DFT results

The reaction Br* + H* → HBr(g) (recombinative desorption) at facing atoms of two dimer rows (Ge-Br and Ge-H) on otherwise H-covered Ge(001)-2×1 (2.56 nm² cell) was studied in r2SCAN+rVV10, where its TS distance between the Br and H atoms that become bonded equals 1.50 Å, its d(Ge–H) at the TS (bond cleaved) equals 2.11 Å, its d(Ge–Br) at the TS (bond cleaved) equals 3.58 Å and its lower limit of the transition-state imaginary frequency equals 15 1/cm.